Simulation summary

Within r2SCAN+rVV10, HF adsorbed on freestanding graphene (intact molecule, surface coverage 0.77 nm^-2) (remark: not checked against measurements) is found to have an adsorption energy, negative when adsorption is favourable of -0.15 eV. Within rev-vdW-DF2//r2SCAN+rVV10, SiMe3F adsorbed on bare Si(100), with buckled dimers (p(2×2)) (coverage 0.85 per nm², intact) (remark: the same calculation in r2SCAN+rVV10 missed its lab check; at best metastable, as a reacted form is lower in r2SCAN+rVV10) is found to have an adsorption energy, negative when adsorption is favourable of -0.59 eV. HfCp(NMe2)3 adsorbed on α-cristobalite SiO2(101) with 4.9 Si-CH3 per nm² (coverage 0.61 per nm², intact) was studied in HSE06-D3//r2SCAN+rVV10 (remark: not checked against measurements), where its adsorption energy, negative when adsorption is favourable equals -0.71 eV. Within vdW-DF2, N,N-dimethylsilylamine adsorbed on clean Mo(110) (intact molecule, surface coverage 0.89 nm^-2) (remark: the same calculation in r2SCAN+rVV10 missed its lab check; at best metastable, as a reacted form is lower in r2SCAN+rVV10) is found to have an adsorption energy, negative when adsorption is favourable of -1.75 eV. Within r2SCAN+rVV10//rev-vdW-DF2, Ru(Me-amd)2(CO)2 adsorbed on Ru(0001) (Me-amd: N,N'-dimethylacetamidinate) (remark: the same calculation in rev-vdW-DF2 missed its lab check) is found to have a surface binding energy of the adsorbate, Eb (negative if bound) of -4.30 eV and a reaction energy of formation from solid ruthenium and the gases CH4, NH3, H2O and H2 of 10.62 eV. Al(CH3CH(CH2)CH3)3 adsorbed on Al/Co-terminated CoAl(110) precovered with 3.8 CO per nm² (1.6 nm² cell) was studied in r2SCAN+rVV10//rev-vdW-DF2 (remark: the same calculation in rev-vdW-DF2 missed its lab check on clean surfaces; an adsorbed state may be short-lived; it may split as it lands; the slab's lower magnetic state isn't used), where its surface binding energy of the adsorbate, Eb (negative if bound) equals -1.82 eV and its change in adsorption energy relative to the clean surface (positive = weaker binding) equals 0.31 eV. Within vdW-DF2, W(CO)6 on unpassivated, bare Rh(111) (intact molecule, surface coverage 1.01 nm^-2) (remark: the same calculation in r2SCAN+rVV10 missed its lab check; at best metastable, as a reacted form is lower in r2SCAN+rVV10) is found to have an adsorption energy, negative when adsorption is favourable of -0.41 eV. HCl/aminated m-HfO2(001) (3.8 μ-NH2 and 3.8 μ-OH per nm²) (intact molecule, surface coverage 0.95 nm^-2) was studied in RPBE-D3//r2SCAN+rVV10 (remark: not checked against measurements; the surface is metastable, as it has a lower form; at best metastable, as a reacted form is lower in r2SCAN+rVV10), where its adsorption energy, negative when adsorption is favourable equals -0.37 eV.